[r²SCAN ΔSCF on r²SCAN+rVV10 geometries] clean CoSi2(111) surface with Si–Co–Si trilayer termination, C atom (bonded to 3 F, and to Si of the surface) of intact adsorbed CF3, surface coverage 0.91 nm⁻² (remark: its lab check passed, but had no case like this; at best metastable, as a reacted form is lower): C 1s BE (vs. EF, one-point calibration to experiment) = 289.74 eV
[LAK on r²SCAN geometries] amorphous In-Ga-Zn oxide (In:Ga:Zn = 2:3:1), O atom (bonded to 1 In, 1 Ga and 2 Zn; 2.84 Å from the defect) at an O vacancy (charge +2; the missing O was bonded to 1 In and 2 Ga; nearest metals In at 2.2 Å, Ga at 2.2 Å, Ga at 2.3 Å, In at 3.4 Å and Zn at 3.4 Å) (remark: such values missed their lab check; a learned potential made the glass): ¹⁷O quadrupole coupling constant (C_Q) = -1.77 MHz
[HSE06 on r²SCAN geometries] amorphous In-Ga-Zn oxide (In:Ga:Zn = 5:1:3), Zn atom (bonded to 5 O at 2.04 to 2.23 Å), defect-free, quenched sample 2 (remark: such values missed their lab check; a learned potential made the glass; the sign means little, as η is near 1): ⁶⁷Zn NMR quadrupolar coupling parameter C_Q = -12.6 MHz
[r²SCAN] the coincidence interface of tetragonal WSi2(110) with Ti-terminated TiN(111), matched at 4:9 surface cells, rotated by 0.2°, TiN strained by 1.2% and 0.4% (remark: an idealized interface): r_min(Si–N) across the interface = 3.49 Å, r_min(Si–Ti) across the interface = 2.46 Å, r_min(W–N) across the interface = 3.62 Å, r_min(W–Ti) across the interface = 2.55 Å
[r²SCAN+rVV10] Nd-doped monoclinic ZrO2 (P21/c) with Nd on 6.25% of cation sites and charge-compensating vacancies on 1.56% of O sites, lattice-matched to the polar phase's (001) plane under +2% biaxial strain, own minimum-energy orientation, cation disorder from a single Zr30Nd2O63 SQS: ECN of Nd = 6.2, mean bond distance of Nd to its bonded neighbours = 2.316 Å, ECN of Zr = 6.6, mean bond distance of Zr to its bonded neighbours = 2.139 Å, ECN of O = 3.4, mean bond distance of O to its bonded neighbours = 2.147 Å
[LAK] N on O's site in a stack of amorphous ZrO2 between Pt(111) electrodes, 1.0 Å from the outermost atomic plane of the electrode at interface 1, coordinated by 1 Pt and 3 Zr, 9.9×10¹³ cm⁻² (remark: one site in one model; the defect moves or rebonds away from this site; run without spin): defect-induced gain in Bader electrons of the electrode = 0.06, Bader charge of the N atom = -0.95 e
[HSE06 at r²SCAN's lattice] diamond cubic Si [Fd-3m], Sb on Si's site next to interstitial C, charge -1, Cs symmetry, local vibrational mode: the 3rd highest of 3, mostly of atoms other than the defect's C: harmonic mode frequency ω (64-site supercell, Brillouin zone sampled at one point) = 549 cm⁻¹
[r²SCAN+rVV10] amorphous SiO2 slab bearing 4.1 OH per square nanometer of surface, band of the Si-O stretch of OH bonded to Si (mixed with the motion of the slab's own bonds; 3 modes per cell), simulation cell of 1.5 nm² (remark: one small patch, and a learned potential made the glass): average length of the bonds undergoing the stretching vibration = 1.626 Å, longitudinal Cartesian force constant between the bonded atoms = 27.1 eV/Å², participation of the named motion in the band = 49 %